Computed values

Crystal & Symmetry & Method & Volume [Å³ per atom] \\
\hline
Sc3SbTe3 & I4132 & r²SCAN+rVV10 & 28 \\